compound, system, method, remark, unrelaxed removal energy of neutral SiF (all atoms fixed) [eV]
"Si(111), with one H on each top Si atom, then modified (H replaced by F: 5.2 per nm²)", "recoil ejection of SiF from the surface, kick along the outward normal to the group SiF as a whole, which has 3 Si-Si bonds to the surface and whose Si lies 1.62 Å below the highest atom, 1.15 nm² cell at 0 K", RPBE on r2SCAN geometries, the same calculation in r2SCAN missed its lab check on differences between elements' cohesive energies, 5.29